| Compound | Case | Theory | Remark | Energy change on splitting the molecule into two hydroxyl groups [eV] |
|---|---|---|---|---|
| one added water molecule (whole or as two hydroxyls) in amorphous In-Zn oxide (In:Zn = 5:1) | at a site beside a void where it rests at charge 0 as two hydroxyls, with O bonded to In at 2.14 Å, In at 2.16 Å, and O bonded to In at 2.29 Å, In at 2.29 Å, In at 2.34 Å | HSE06 (relaxed in HSE06) | a learned potential made the glass; not checked against measurements, and a related check on crystals missed; one site in one model; includes a lasting rearrangement of the glass | -1.23 |
| interstitial H2O (molecular or as 2 OH) in a-In-Ga-Zn-O with In:Ga:Zn = 1:2:1 | at a site beside a void where it rests at charge 0 as two hydroxyls, with O bonded to Zn at 2.02 Å, Ga at 2.05 Å, Ga at 2.05 Å, and O bonded to Zn at 2.03 Å, In at 2.12 Å | HISS | a learned potential made the glass; not checked against measurements, and a related check on crystals missed; one site in one model | -0.51 |
| absorbed moisture (a single H2O, molecular or as two -OH groups) in InGaZnO₄ quenched to the amorphous state at 3 K/ps | at a site beside a void where it rests at charge 0 as two hydroxyls, with O bonded to In at 2.20 Å, In at 2.29 Å, In at 2.44 Å, and O bonded to Ga at 1.91 Å, Zn at 1.98 Å | HSE06 hybrid DFT | a learned potential made the glass; not checked against measurements, and a related check on crystals missed; one site in one model | -0.50 |
| one added water molecule (whole or as two hydroxyls) in amorphous Ga-Zn oxide (Ga:Zn = 2:1) | at a site beside a void where it rests at charge 0 as two hydroxyls, with O bonded to Zn at 1.98 Å, Zn at 2.31 Å, and O bonded to Ga at 1.91 Å, Zn at 1.98 Å | r2SCAN meta-GGA | a learned potential made the glass; not checked against measurements, and a related check on crystals missed; one site in one model; includes a lasting rearrangement of the glass | 0.00 |